Computed values

BaCaFeN2 (space group C2/m, no. 12), (010) face, 9.9 Å thick by r²SCAN (remark: not the ground state) -> density of states within about 0.2 eV of the Fermi level 0.144 states/eV per atom, spin polarisation near the Fermi level 86.97 %, largest spin moment on one atom 2.266 μB